With DFT-HSE06, we obtain for a Tl₂HgBr₄(001) slab (C2/m, #12) (14.8 Å thick film) an ionization potential of 6.40 eV. Calculations on PdAu2Zn6 (C2/m) with DFT-PBEsol yield a lowest q = 0 optical phonon frequency ν_opt (minus sign if imaginary) of 69.61 cm-1. With DFT-PBEsol, we obtain for Sc₆C₂Bi₃ (I4/mmm, #139) a B_0 of 78 GPa. Calculations on the Li_Sn defect (site 1 of 7) in CdSn₇O₈ (P4mm, #99) (1 in every 14 substituted) with r2SCAN+rVV10 yield an average DOS within approximately ±0.4 eV of the Fermi level of 0.144 states/eV per atom. With MVS, we obtain for MgFeIr2 (Fm-3m) an average DOS within approximately ±0.2 eV of the Fermi level of 0.303 states/eV per atom, a ⟨v_F⟩ of 6.865 10⁵ m/s, a spin polarization near E_F of 31.79 % and a maximum site-projected spin moment of 3.409 Bohr magnetons. With PET-OMat-S (machine-learned potential), we obtain for the Cu_Pd defect in Ba₄PdP₂ (I4̄2d, #122) (1 in every 4 substituted) an energy of substitution of 1.26 eV. With DFT-r2SCAN, we obtain for the Se_As defect in Ga₄NPAs₂ (P4̄m2, #115) (1 in every 8 substituted) a unit cell dimension a of 3.786 angstrom, a unit-cell edge length c of 10.59 angstrom, an average bond length at the dopant site (4 nearest neighbors) of 2.497 angstrom and an atomic volume change ΔΩ/Ω_0 of 0.858 %. With TM, we obtain for a sheet of Sc2BiSbTe6 (Pm) (2 layers) (remark: doubtful) an ionization potential of 3.61 eV.